Computed values

| Compound | Case | Method | Remark | Free energy of the product complex with respect to the isolated reactants at 25 °C [kJ/mol] |
|---|---|---|---|---|
| aqueous cleavage of the B-N bond of B(NH2)(OH)-NHB(NH2)2 (a cluster model of boron nitride) by F⁻ | extra explicit waters: 3, etchant: 1 M, mechanism: associative | ωB97M-V/C-PCM//B3LYP-D4 | this method missed its lab check | 34.6 |
| aqueous-phase reaction of HF with SiH2(OH)-SiF3 (Si cluster model) that breaks the Si-Si bond | extra explicit waters: 3, etchant: 1 M, mechanism: associative | ωB97M-V/SMD//B3LYP-D4 | this method missed its lab check | -109.0 |
| the aqueous cleavage of the Ge-O bond of Ge(OH)3-OGeH3 (a cluster model of GeO2) by H2O2 (keeping its O-O bond) | 3 further explicit waters, etchant at 1 mol/L, associative path | ωB97M-V/C-PCM//B3LYP-D4 | this method missed its lab check | 36.9 |
| aqueous cleavage of the Ga-O bond of Ga(OH)2(H2O)-OSn(OH)3 (a cluster model of an oxide of In, Ga, Zn or Sn, such as IGZO or ITO) by oxalic acid | plus 3 explicit H2O, etchant conc. 1 M, route beginning with attachment of the incoming group to the metal | r2SCAN-D4/SMD//B3LYP-D4 | this method missed its lab check; includes the metal's uptake of water; the metal may hold too few waters; forms with a further bridge, which can be much lower, were left out | -103.9 |
| reaction of HF2⁻ with Si(OSiH3)2(GeH3)-GeH3 in water, breaking the Si–Ge bond (cluster model of native-oxide-covered SiGe) | extra explicit waters: 3, etchant: 1 M, mechanism: associative | PBE0-D3(BJ)/SMD//B3LYP-D4 | this method missed its lab check | -70.9 |
| Si–N scission of a water-solvated silicon nitride cluster (Si(NHSiH3)2(OH)-NHSiH3) by HF in combination with the H3O⁺ cation | 3 more waters included explicitly, 1 mol dm⁻³ etchant with its components already associated, proceeds associatively | LC-ωPBE-D3(BJ)/SMD//B3LYP-D4 | this method missed its lab check | -51.9 |
| aqueous cleavage of the Si-O bond of Si(OH)3-OB(OH)3⁻ (a cluster model of borosilicate glass) by water (helped by H3PO4) | extra explicit waters: 3, etchant: 1 M, mechanism: associative | r2SCAN-D4/SMD//B3LYP-D4 | this method missed its lab check | -23.6 |
| the aqueous cleavage of the Si-O bond of Si(OH)3-OSi(OH)3 (a cluster model of SiO2) by acetic acid | 3 further explicit waters, etchant at 1 mol/L, associative path | ωB97M-V/SMD//B3LYP-D4 | this method missed its lab check | 41.3 |
| Si-Si cleavage reaction between F⁻(aq) and the Si(SiH3)2(OH)-SiH3 cluster model of silicon | no further explicit waters, etchant at 1 mol/L, associative path | PBE0-D3(BJ)/SMD//B3LYP-D4 | this method missed its lab check; with so few waters the separated reactants lie too high, so the etchant seems too reactive | -89.3 |
| the aqueous cleavage of the Si-C bond of SiF3-CH3 (a cluster model of a low-k organosilicate) by NH2O⁻ | 3 further explicit waters, etchant at 1 mol/L, associative path | ωB97M-V/C-PCM//B3LYP-D4 | this method missed its lab check | -151.9 |
| In-N bond breaking by HF2⁻(aq) in InN modeled as an In(OH)2(H2O)-NHIn(OH)2(H2O) cluster | plus 3 explicit H2O, etchant conc. 1 M, route beginning with attachment of the incoming group to the metal | ωB97M-V/SMD//B3LYP-D4 | this method missed its lab check; includes the metal's uptake of water; the metal may hold too few waters; forms with a further bridge, which can be much lower, were left out | -47.8 |
| Ga–As bond cleavage in Ga(OH)2(H2O)-AsH2 (a cluster model of GaAs) by HF in aqueous solution | plus 3 explicit H2O, etchant conc. 1 M, route beginning with attachment of the incoming group to the metal | PBE0-D3(BJ)/SMD//B3LYP-D4 | this method missed its lab check; includes the metal's uptake of water; the metal may hold too few waters | -9.6 |
| Hf-O bond-breaking step in the wet etch of HfF3-OSi(OH)3 (cluster model of Hf silicate) by aqueous H2O2 (O-O bond retained) | plus 3 explicit H2O, etchant conc. 1 M, route beginning with attachment of the incoming group to the metal | LC-ωPBE-D3(BJ)/SMD//B3LYP-D4 | this method missed its lab check; includes the metal's uptake of water; the metal may hold too few waters; forms with a further bridge, which can be much lower, were left out | -57.4 |
| H3PO4-facilitated splitting of the Si–N linkage of Si(NH2)2F-N(SiH3)2 (a molecular model of silicon nitride) by water in aqueous media | extra explicit waters: 3, etchant: 1 M, mechanism: associative | ωB97M-V/SMD//B3LYP-D4 | this method missed its lab check | -79.5 |
| Si-Ge bond breaking by HF2⁻(aq) in SiGe modeled as a Si(GeH3)(OH)2-GeH3 cluster | extra explicit waters: 3, etchant: 1 M, mechanism: associative | PBE0-D3(BJ)/SMD//B3LYP-D4 | this method missed its lab check | -76.1 |
| Si-N cleavage reaction in the SiN_x wet etch by aqueous HF (model cluster Si(NH2)3-NHSiH3) | extra explicit waters: 3, etchant: 1 M, mechanism: associative | PBE0-D3(BJ)/SMD//B3LYP-D4 | this method missed its lab check | -74.2 |